DFT results

DFT-PBEsol predicts that ordered Hf0.75Ti0.25O2 [P-43m, No. 215] has a volume of 10.5 Å³ per atom.
GLLB-SC predicts that high quartz (SiO2) (-0.8% biaxial strain in the (10-10) plane) (remark: doubtful) has a hole mass (harmonic mean over directions) of 3.120 m_e.
DFT (LDA) gives RhPd2Ni [Pmm2, No. 25] (on the lattice of CoPd2Ni) a net magnetic moment of 0.00 μB per atom.
r2SCAN+D3(BJ) predicts that NbMoReWS8 [Pmm2] has a volume of 17.9 Å³ per atom.
rev-vdW-DF2 gives ReTiS2Se2 [P3m1, No. 156] a volume of 19.6 Å³ per atom.
DFT-PBEsol predicts that ZrMo3N4 [P-3m1] (+3.38% shear strain between [1-100] and [0001]) has a density of states within about 0.2 eV of the Fermi level of 0.383 states/eV per atom, an energy relative to the unstrained cell of 9.893 meV/atom and a shear stress of 9.040 GPa.
MACE-MPA-0 (machine-learned potential) gives a two-dimensional crystal of MoS2 (+1% biaxial strain in its plane) an energy relative to the unstrained cell of 3.548 meV/atom and a mean in-plane stress, positive in tension of 1.860 N/m.
PET-OMAD-S (machine-learned potential) gives rutile GeO2 (-0.5% biaxial strain in the (001) plane) an energy relative to the unstrained cell of 0.540 meV/atom and a mean in-plane stress, positive in tension of -1.862 GPa.